DFT results

| formula | system | functional | remark | ²⁹Si principal hyperfine coupling constant (smallest in magnitude) [MHz] | ²⁹Si hyperfine parameter A2 (principal values ordered by magnitude) [MHz] | largest-magnitude principal component of A(²⁹Si) [MHz] |
|---|---|---|---|---|---|---|
| silicon | Y interstitial defect (Yᵢ), charge +1, spin 1, about C3v symmetry, nucleus: Si with 4 Si at 2.33 to 2.50 Å and 1 Y at 2.87 Å, 2.87 Å from the atom with the most spin, mean of 3 alike | HSE06 | the ground state is unsure; the isotropic part lacks core polarization | 1.39 | 2.85 | -12.8 |
| α-quartz silicon dioxide | B–Mg defect pair (B_Si–Mg_Si), charge -2, spin 1/2, about C1 symmetry, nucleus: Si with 4 O at 1.59 to 1.64 Å, 3.73 Å from the atom with the most spin | HSE06 | the isotropic part lacks core polarization | -0.14 | 0.69 | 0.80 |
| beta-silicon nitride | Mn substituting for Si (Mn_Si), charge +1, spin 1, about Cs symmetry, nucleus: Si with 4 N at 1.72 to 1.78 Å, 3.02 Å from the atom with the most spin | HSE06 | the isotropic part lacks core polarization | -7.40 | -7.46 | -10.4 |
| 4H-silicon carbide | As–vacancy defect pair (As_Si–v_Si), 4H polytype, charge -2, spin 1/2, on the quasi-cubic site of Si and the quasi-cubic site of Si, about C1 symmetry, nucleus: Si with 4 C at 1.83 to 1.91 Å, 1.83 Å from the atom with the most spin | HSE06 | the isotropic part lacks core polarization | 31.1 | 31.2 | 33.3 |
| sinoite (disilicon dinitride oxide) | Cu substituting for Si (Cu_Si), charge -2, spin 1/2, about C1 symmetry, nucleus: Si with 1 O at 1.57 Å and 3 N at 1.74 to 1.75 Å, 3.02 Å from the atom with the most spin | HSE06 | the isotropic part lacks core polarization | -7.40 | -7.99 | -11.6 |